Ba2CaF6 (space group Immm, No. 71), point defect F_i, in the growth that favours it most by r2SCAN with HSE06 band edges → formation energy with the Fermi level at midgap -1.44 eV
α-silicon nitride (space group P31c, No. 159), point defect N_i, in the growth that favours it most by r2SCAN with HSE06 band edges → formation energy with the Fermi level at midgap 5.45 eV